Simulation summary

α-quartz GeO2 (P3121), Pt on Ge's site; DD-RSH-CAM; shortest Pt–O bond length, q = -1: 1.92 Å; platinum displacement from the lattice site in the -1 charge state: 0.13 Å; shortest Pt–O bond length, q = -2: 1.99 Å; platinum displacement from the lattice site in the -2 charge state: 0.09 Å; shortest Pt–O bond length, q = -4: 2.06 Å; platinum displacement from the lattice site in the -4 charge state: 1.04 Å
HfSiO4 (I41/amd), interstitial Pt; r2SCAN; shortest Pt–O bond length, q = +4: 1.99 Å; shortest Pt–O bond length, q = +3: 1.99 Å; shortest Pt–O bond length, q = +2: 1.97 Å; shortest Pt–O bond length, q = +1: 2.00 Å; shortest Pt–O bond length, q = 0: 2.01 Å; shortest Pt–Si bond length, q = -2: 2.20 Å
C-type La2O3, Pt-for-La substitution, on the 24d site with 6 O neighbours at a mean 2.45 Å; r2SCAN; shortest Pt–O bond length, q = -3: 2.00 Å; platinum displacement from the lattice site in the -3 charge state: 1.73 Å
ferroelectric LiTaO3 (R3c), Pt on Li's site; HSE06; shortest Pt–O bond length, q = +3: 1.99 Å; platinum displacement from the lattice site in the +3 charge state: 0.31 Å; shortest Pt–O bond length, q = +1: 2.04 Å; platinum displacement from the lattice site in the +1 charge state: 0.27 Å; shortest Pt–O bond length, q = -1: 1.99 Å; platinum displacement from the lattice site in the -1 charge state: 0.84 Å